diffusion of the interstitial H along the (114)[1-10] symmetric tilt grain boundary in C11b WSi2 / DFT (PBEsol) (remark: not checked against measurements) / E_seg relative to the same defect in bulk WSi2 (negative = bound) -1.04 eV